First-principles data

## S2 Se1 Si1 Y4 [P2/m]
r²SCAN results
wavelength (dip in reflectance): 700 nm
reflectance (dip in reflectance): 25 %

## Co4 Pt5 [I4/mmm]
r²SCAN results
net magnetic moment: 1.1 μB per atom

## K2RaU2O7 [I4/mmm]
r²SCAN+U results
volume: 18 Å³ per atom

## Br6 Pa1 Rb1 Tl1 [P-31c]
r²SCAN+rVV10 results
mean Bader charge (Rb): 0.86 e
mean Bader charge (Tl): 0.74 e
mean Bader charge (Pa): 2.32 e
mean Bader charge (Br): -0.65 e

## Al1 La8 [I4/mmm]
r²SCAN results
interband ε2 (0.5 eV): 142
interband ε2 (0.75 eV): 76
interband ε2 (1 eV): 52
interband ε2 (1.25 eV): 43
interband ε2 (1.5 eV): 35
interband ε2 (2 eV): 24

## B2 O6 Rb3 Sm1 [P-3m1]
r²SCAN shifted to the HSE06 gap results
refractive index at 589 nm (across c): 1.68
refractive index at 589 nm (along c): 1.64

## Al2 Fe3 Si3 [P-1]
r²SCAN results
mean electron effective mass: 3.30 electron masses

## Fe1 Rh1 Ti2 [P4/mmm]
r²SCAN results
interband ε2 (0.5 eV): 43
interband ε2 (0.75 eV): 42
interband ε2 (1 eV): 41
interband ε2 (1.25 eV): 32
interband ε2 (1.5 eV): 25
interband ε2 (2 eV): 21

## NbNi6Cu [P-6m2]
r²SCAN results
electrons per atom (filled shells, Nb 4d): 4.4
band centre from the Fermi level (filled shells, Nb 4d): -3.40 eV
electrons per atom (filled shells, Ni 3d): 8.9
band centre from the Fermi level (filled shells, Ni 3d): -1.89 eV
electrons per atom (filled shells, Cu 3d): 9.7
band centre from the Fermi level (filled shells, Cu 3d): -2.83 eV

## Al1 Mo1 Nb2 [P4/mmm]
r²SCAN results
elastic constant (C11): 257 GPa
elastic constant (C12): 147 GPa
elastic constant (C13): 143 GPa
elastic constant (C33): 257 GPa
elastic constant (C44): 87.2 GPa
elastic constant (C66): 92.2 GPa

## Ga3 Ir2 [P-3m1]
r²SCAN results
elastic constant (C11): 268 GPa
elastic constant (C12): 140 GPa
elastic constant (C13): 140 GPa
elastic constant (C33): 320 GPa
elastic constant (C44): 45.8 GPa
elastic constant (C14): -13.8 GPa

## Ac1 F8 Mn2 Na1 [I-4]
r²SCAN+U results
electrons per atom (filled shells, Mn 3d): 5.1
band centre from the valence band top (filled shells, Mn 3d): -1.24 eV
electrons per atom (filled shells, Ac 6d): 0.9
band centre from the valence band top (filled shells, Ac 6d): -4.05 eV
electrons per atom (filled shells, Ac 5f): 0.4
band centre from the valence band top (filled shells, Ac 5f): -3.52 eV

## Ti5 V1 Zn2 [I4/mmm]
r²SCAN results
absorption of a small sphere in water (400 to 700 nm): 14 μm²/μm³
absorption of a small sphere in water (700 to 1350 nm): 5.8 μm²/μm³

## RaErAgTe3 [Cmcm]
r²SCAN+rVV10 results
nearest neighbours (Ag–Te): 2.78 Å
nearest neighbours (Er–Te): 3.07 Å
nearest neighbours (Ra–Te): 3.55 Å

## Cs6HfS4 [P63mc]
r²SCAN+rVV10 results
formation energy: -1.3 eV per atom

## Al3 Mo2 V4 [C2/m]
r²SCAN results
resistivity times mean free path along worst axis: 24.5 ×10⁻¹⁶ Ω m²